Computed values

ordered Mg₀.₅Hg₀.₅S (R3m) | PET-OMAD-S (machine-learned potential) | elastic stiffness c44 13.78 GPa